crystal; symmetry; system; method; remark; result
α-GeSe; Pnma; Mg on Ge's site; DD-RSH-CAM; -; only stable charge 0.00 e
isolated system of one neutral niobium atom and one neutral rhodium atom; -; lowest state found, referenced to the free atoms; scalar-relativistic PBE0; not checked against measurements; "interaction energy (1.3 Å apart) 36.89 eV; interaction energy (1.4 Å apart) 20.03 eV; interaction energy (1.5 Å apart) 9.570 eV; interaction energy (1.6 Å apart) 3.287 eV; interaction energy (1.8 Å apart) -2.376 eV; interaction energy (2 Å apart) -3.737 eV"
free-standing HfO2 slab (parent phase: polar orthorhombic Pca21, orientation: (100), cation layers: 6); -; polar axis ∥ c, double-sided NH3 adsorption at 2 per 25 Å² per face; r2SCAN+rVV10; "not checked against measurements; it may have no barrier to the lower form; only metastable"; "mean cation Bader charge in cation layer 1 (counted from the surface, mean of both faces) 2.61 e; mean cation Bader charge in cation layer 2 (counted from the surface, mean of both faces) 2.66 e; mean cation Bader charge in cation layer 3 (counted from the surface, mean of both faces) 2.66 e"
dimerized (100) surface of Si0.5Ge0.5 with (2×1) periodicity and one hydrogen atom adsorbed on each dimer atom; -; "C atom (in C2H5O; bonded to 2 H, O and C) of reacted MeCHO (turned into C2H5O (with H from the slab, on Si)), adsorbed at an areal density of 0.82/nm²"; r2SCAN ΔSCF on r2SCAN+rVV10 geometries; "not checked against measurements; one random arrangement of the alloy; other products may be lower"; "core-level C 1s binding-energy shift (relative to C bonded to H, O and C in gaseous MeCHO) -3.20 eV; initial-state part of the C 1s shift (relative to C bonded to H, O and C in gaseous MeCHO) -0.82 eV; final-state (screening) part of the C 1s shift (relative to C bonded to H, O and C in gaseous MeCHO) -2.38 eV"
reaction Ta(NH3)Cp(CO)* → Ta(NH2)Cp(CO)* + H* on N-terminated ε-TaN(10-11); -; -; rev-vdW-DF2; "this method missed its lab check; the barrier may be far too high, as the path may not begin at the reactant's lowest pose"; activation barrier from the adsorbed reactant 1.07 eV
a-InGaZnO (In:Ga:Zn = 2:2:1); -; In atom (bonded to 6 O at 2.10 to 2.57 Å), quenched sample no. 8, free of defects; r2SCAN with semicore states; "such values missed their lab check, which had only other elements; a learned potential made the glass"; quadrupole coupling C_Q of ¹¹⁵In -194 MHz
AlClF* → AlCl* + F* on Al/Co-terminated CoAl(110); -; -; r2SCAN+rVV10//rev-vdW-DF2; "this method puts whole depositions too far uphill; the slab's lower magnetic state isn't used"; reaction energy (each species adsorbed separately) 0.53 eV
loss of I⁻ from GeClI2 on gas-phase electron attachment to leave neutral GeClI; -; -; r2SCAN-D4//ωB97X-D3(BJ); not checked against measurements; thermochemical threshold energy at 0 K -1.87 eV
Mo; Im-3m; F diffusing interstitially; RPBE on rescaled r2SCAN geometries; not checked against measurements; "migration barrier for diffusion in three dimensions (without zero-point energy) 0.19 eV; migration barrier for diffusion in three dimensions (with zero-point energy from r2SCAN) 0.16 eV"
Pbcn ZrO2 (001) slab in vacuum (4 cation layers); -; indexed with a = 5.0 Å, b = 5.6 Å, c = 5.2 Å, no adsorbates; r2SCAN+rVV10; "not checked against measurements; the Pbcn crystal isn't quite a minimum; the film left that phase as it relaxed, and what it became depends on the search"; "spacing between cation layers 1 and 2 (counted from the surface, mean of both faces) 2.760 Å; spacing between cation layers 2 and 3 (counted from the surface, mean of both faces) 2.731 Å"
Pt; Fm-3m; bound vacancy–chlorine pair, Cl neighboring 9 Pt, incl. vacancy formation, μ_Cl from Cl2(g); PBEsol on rescaled r2SCAN geometries; "not checked against measurements; run without spin, though r2SCAN would give the crystal moments"; "solution energy (without zero-point energy) 2.58 eV; solution energy (with zero-point energy from r2SCAN) 2.60 eV"
Ge; Fd-3m; under a constant hydrostatic pressure of 4 GPa, in shear on (111) along [11-2], other stresses relaxed, stress and strain counted from the hydrostatic state; HSE06 on r2SCAN geometries; "not checked against measurements; a rough estimate, from a coarse k-mesh"; ideal shear strength (estimated at r2SCAN's peak strain) 6.68 GPa
Si(100)-(2×1) with every dimer capped by one OH and one H, the OH groups aligned on one side of the row; -; F atom (bonded to Si of the surface) of reacted NF3 (split into N (on Si) and 3 × F (on Si)), adsorbed at an areal density of 0.85/nm²; r2SCAN ΔSCF on r2SCAN+rVV10 geometries; "not checked against measurements; other products may be lower"; "core-level F 1s binding-energy shift (relative to F bonded to N in gaseous NF3) -4.97 eV; initial-state part of the F 1s shift (relative to F bonded to N in gaseous NF3) -3.30 eV; final-state (screening) part of the F 1s shift (relative to F bonded to N in gaseous NF3) -1.67 eV"
hexagonal La2O3; P-3m1; C on O's site, in its lowest form at each charge; DFT (r2SCAN); not checked against measurements; "transition level above valence band (0/-1) 2.30 eV; pressure coefficient of the transition level's height above the valence band (0/-1) 6 meV/GPa; pressure coefficient of the transition level's depth below the conduction band (0/-1) -4 meV/GPa"
SiO2-on-silicon system with (001) substrate orientation; -; "O vacancy (charge 0; 0.3 Å into the Si from the interface; nearest its centre are Si at 1.3 Å, Si at 1.4 Å and O at 2.1 Å) in a stack"; PBEsol on HSE06 geometries; "atoms' shifts narrowly missed their lab check; one small model of the interface"; "initial-state Si 2p binding-energy shift caused by the defect (one atom 1.3 Å from the defect's centre) -0.20 eV; initial-state Si 2p binding-energy shift caused by the defect (one atom 1.4 Å from the defect's centre) -0.17 eV; initial-state O 1s binding-energy shift caused by the defect (one atom 2.1 Å from the defect's centre) 0.05 eV; initial-state O 1s binding-energy shift caused by the defect (one atom 2.5 Å from the defect's centre) 0.00 eV; initial-state Si 2p binding-energy shift caused by the defect (mean over 2 atoms 3.1 Å from the defect's centre) 0.10 eV; initial-state Si 2p binding-energy shift caused by the defect (one atom 3.2 Å from the defect's centre) -0.01 eV"
SiIOC(CH3)(CHC(CH3)(O))(a) fragmentation to acac(a) + SiI(a) on (011)-oriented PtSi with a terminating layer of Si (axes chosen so that b < a < c); -; acac: acetylacetonate; rev-vdW-DF2; a much lower path may exist; "O-Si distance in the transition state (breaking bond) 2.71 Å; magnitude of the transition state's imaginary frequency (rigid slab) 84 cm-1; net Bader charge on the adsorbate in the transition state -0.57 e; zero-point correction to the forward barrier -0.08 eV"
ZB GaAs; -; (V_Ga + H_i) complex, charge -1, spin 1/2, about Cs symmetry, nucleus: As with 4 Ga at 2.45 to 2.47 Å, 4.14 Å from the atom with the most spin, mean of 2 alike; hybrid DFT (HSE06); "probably depends on the cell's size; the isotropic part lacks core polarization; in a test radical the isotropic part was over 25% off the all-electron value"; "principal ⁷⁵As hyperfine value (smallest in size) -2.96 MHz; principal ⁷⁵As hyperfine value (middle in size) -3.22 MHz; principal ⁷⁵As hyperfine value (largest in size) 26.8 MHz"
monoclinic P21/c HfO2 with 6.25% cation-site Gd doping and 1.56% of O sites vacant for charge compensation; -; epitaxially strained to the (001) plane of the polar phase at 0% biaxial strain, in its own lowest-energy orientation, single Hf30Gd2O63 SQS; r2SCAN+rVV10; not checked against measurements; "shortest edge of the pseudocubic cell 5.036 Å; middle edge of the pseudocubic cell 5.251 Å; longest edge of the pseudocubic cell 5.284 Å"
P42/nmc-phase ZrO2 whose cation sites are 12.5% Al and whose anion sites are 6.25% F; -; zero stress, one Zr28Al4O60F4 special quasirandom structure (SQS); DFT (r2SCAN); "the same calculation in r2SCAN+rVV10 missed its lab check; the tetragonal cell is distorted, and is tetragonal only on average"; "mean static permittivity (at fixed strain) 37.7; lowest principal static permittivity (at fixed strain) 18.5; middle principal static permittivity (at fixed strain) 42.1; highest principal static permittivity (at fixed strain) 52.3"
vitreous Al2O3; -; one H2 molecule, bottleneck geometry for a single cell: centre to nearest atom of the empty glass 1.83 Å, ring composition 5 Al and 5 O, shortest guest–glass separation H···O 1.95 Å; rev-vdW-DF2 on r2SCAN+rVV10 geometries; "not checked against measurements; a learned potential made the glass"; "barrier to permeation (highest point of the easiest path through the glass, relative to the free gas) 2.06 eV; barrier to diffusion (highest point of the easiest path through the glass, relative to the lowest site) 1.80 eV"
2H-WS2; P63/mmc; interstitial H; r2SCAN+rVV10; -; "distance from the H atom to its nearest neighbour, S (charge +1) 1.36 Å; distance from the H atom to its nearest neighbour, S (charge 0) 1.43 Å; distance from the H atom to its nearest neighbour, S (charge -1) 1.49 Å"
an isolated pair of neutral V and Cr atoms; -; lowest electronic state found, relative to the separate atoms; scalar-relativistic r2SCAN; "not checked against measurements; r2SCAN's free V atom has a configuration that isn't the lowest in CCSD(T)"; "interaction energy (0.8 Å apart) 151.4 eV; interaction energy (0.9 Å apart) 85.17 eV; interaction energy (1 Å apart) 47.86 eV; interaction energy (1.1 Å apart) 25.71 eV; interaction energy (1.2 Å apart) 12.59 eV; interaction energy (1.3 Å apart) 5.276 eV"
parallel bilayer of CdI2-type CaCl2 on InSe in AbbA BcA stacking; -; site letters run upward, cations lowercase and anions uppercase, layers constrained to equal in-plane lattice constants; HSE06 on r2SCAN+rVV10 geometries; not checked against measurements; "valence band maximum relative to the vacuum above (at 0.22 of the way from Γ to K) -6.346 eV; share of the valence band maximum on layer 1 from the bottom 98 %; share of the valence band maximum on layer 2 from the bottom 2 %; conduction band minimum relative to the vacuum above (at Γ) -4.010 eV; share of the conduction band minimum on layer 1 from the bottom 98 %; share of the conduction band minimum on layer 2 from the bottom 2 %"
bare Rh(111) surface; -; "Si atom (in Cl3Si; bonded to 3 Cl, and to Rh of the surface) of reacted SiCl4 (split into Cl3Si (on Rh) and Cl (on Rh)), adsorbed at an areal density of 1.01/nm²"; RPBE ΔSCF on r2SCAN+rVV10 geometries; "its lab check passed, but had no case like this; other products may be lower"; core-level Si 2p3/2 binding energy (from the Fermi level, calibrated to one measured line) 101.37 eV
pristine W(110); -; "Mo(CO)6 adsorbed on a full inhibitor layer of methanesulfonic acid (bound by MeSO3H → CH3SO3* + ½ H2; 6.1 per nm²), less one molecule per cell,, lateral cell area 1.48 nm², under 10 Pa of gas"; transition-state theory on r2SCAN+rVV10; "not checked against measurements; the reference layer relaxed to a lower form; with estimated vibrations"; log10 of the equilibrium fractional coverage by the intact molecule, ignoring reactions (250 °C) -9.4
a-InGaZnO (In:Ga:Zn = 2:1:2); -; "In atom (bonded to 6 O; 3.76 Å from the defect) at an O vacancy (charge +2; the missing O was bonded to 3 In; nearest metals In at 2.5 Å, In at 2.5 Å, In at 2.5 Å, In at 3.3 Å and Zn at 3.4 Å)"; HSE06 on r2SCAN geometries; "such values missed their lab check, which had only other elements; a learned potential made the glass; includes a lasting rearrangement of the glass"; quadrupole coupling C_Q of ¹¹⁵In -237 MHz
otherwise hydrogen-terminated 4H-SiC(0001) surface with steps one bilayer high; -; reaction AlCl3(g) → AlCl2* + Cl* (dissociative adsorption) at two neighbouring atoms of a step's edge (bare C and bare C), 2.62 nm² surface cell; r2SCAN+rVV10; the saddle covers only a later part of the step; "zero-point correction to the activation barrier (from the start of the path) -0.01 eV; zero-point correction to the transition-state energy (relative to the separated reactants) 0.05 eV"
amorphous InGaZnO4 cooled from the melt at 3 K/ps; -; "O atom (bonded to 2 In and 1 Ga; 3.29 Å from the defect) at interstitial H (charge -1; as a hydroxyl; nearest metals Ga at 2.3 Å, Ga at 2.5 Å, In at 2.7 Å, In at 2.9 Å and Ga at 2.9 Å)"; HSE06 on r2SCAN geometries; "such values missed their lab check; a learned potential made the glass; it may ionize in a larger cell; metals trap two of the electrons, and in HSE06 such forms are almost never as stable as charge +1; includes a lasting rearrangement of the glass"; quadrupole coupling C_Q of ¹⁷O 4.99 MHz
gas-phase dissociative electron attachment e⁻ + InEtCl2 → InCl2⁻ + C2H5; -; -; CCSD(T)//ωB97X-D3(BJ); not checked against measurements; thermochemical threshold energy at 0 K -0.82 eV
gas-phase RhCl(CO)2 + SiH2 → Rh(SiH2Cl)(CO)2 insertion intermediate; -; singlet, both breaking and forming bonds present, off the reaction path; PW6B95-D3(BJ)//ωB97X-D3(BJ); not checked against measurements; enthalpy at 298 K relative to the separated reactants -231.0 kJ/mol
gas-phase ligand exchange Ir(acac)(CO)2 + Al(C2H5)3 → Ir(C2H5)(CO)2 + Al(C2H5)2(acac); -; acac: acetylacetonate; r2SCAN-D4//ωB97X-D3(BJ); not checked against measurements; activation enthalpy at 298 K (from separated reactants, singlet path) -14.1 kJ/mol
reaction [WO4]²⁻ + H4SiO4 ⇌ [WO3(H2SiO4)]²⁻ + H2O in aqueous solution; -; ligand, in any protonation state: silicate; DLPNO-CCSD(T)/CBS//B3LYP-D4 plus ωB97M-V/SMD solvation with no outer waters; not checked against measurements, and ωB97M-V/SMD's mean absolute error on binding constants is 8.1 log units; log10 of the equilibrium constant at 25 °C -3.4